Computed values

With r2SCAN, we obtain for CePd7Au4 (space group P-1) a bulk modulus of 156 GPa.
Calculations on GdCu4Hg (space group F-43m) with r2SCAN yield a density of 10.99 g/cm³, an energy above competing phases of -15 meV/atom, a cohesive energy of 3.57 eV/atom and a states at Fermi level of 0.44 per eV per atom.